DFT results

DFT (PBEsol) run on tetragonal HfCoAl5 (P4/mmm), neutral antisite cobalt on the aluminum sublattice (12-fold site), 28-atom supercell, referenced to the pure elements finished: formation energy = -0.60 eV
DFT (PBEsol) run on monoclinic La2PdZn (P21/m), neutral zinc monovacancy, 32-atom supercell, referenced to the pure elements finished: formation energy = 0.92 eV
DFT (PBEsol) run on monoclinic Ag7Te3Se (Cm), neutral antisite tellurium on the silver sublattice (site 2 of 5), 33-atom supercell, referenced to the pure elements finished: formation energy = 0.93 eV
PET-MAD-S 1.6 (machine-learned potential) run on Ba2Ir3AgSn4 (P-4m2), neutral Ir interstitial, 30-atom cell, from the pure elements finished: formation energy = 1.51 eV
MACE-MPA-0 (machine-learned potential) run on trigonal ordered Hf0.2Ti0.8Te2 (P-3m1), neutral titanium monovacancy (site 1 of 2), 45-atom supercell, referenced to the pure elements (remark: doubtful: it includes the strain energy of another functional's geometry) finished: formation energy = 3.44 eV
HSE06 hybrid DFT run on orthorhombic LaCu4Al8 (Immm), neutral aluminum interstitial, 26-atom supercell, referenced to the pure elements (remark: doubtful: it includes the strain energy of another functional's geometry) finished: formation energy = 3.11 eV
HSE06 hybrid DFT run on tetragonal Sr2AgCu3P4 (P-4m2), neutral antisite copper on the phosphorus sublattice (site 1 of 3), 30-atom supercell, referenced to the pure elements (remark: doubtful: it includes the strain energy of another functional's geometry) finished: formation energy = -0.01 eV
r2SCAN meta-GGA run on YAuBi2 (C2/m), neutral Au vacancy, 32-atom cell, from the pure elements finished: formation energy = 0.28 eV
r2SCAN+D3(BJ)+SOC run on tetragonal Mg5LaAg4 (P4/mmm), neutral lanthanum monovacancy, 40-atom supercell, referenced to the pure elements (remark: doubtful: it includes the strain energy of another functional's geometry) finished: formation energy = 1.42 eV
SevenNet-0 (machine-learned potential) run on trigonal ordered InP0.375As0.625 (P3m1), neutral arsenic monovacancy (site 2 of 5), 48-atom supercell, referenced to the pure elements finished: formation energy = 1.41 eV
r2SCAN meta-GGA run on tetragonal CrPt6Sb (P4/mmm), neutral antisite chromium on the antimony sublattice, 32-atom supercell, referenced to the pure elements finished: formation energy = -0.70 eV
DFT (PBEsol) run on tetragonal UCoGa5 (P4/mmm), neutral antisite uranium on the cobalt sublattice, 28-atom supercell, referenced to the pure elements (remark: doubtful) finished: formation energy = 5.29 eV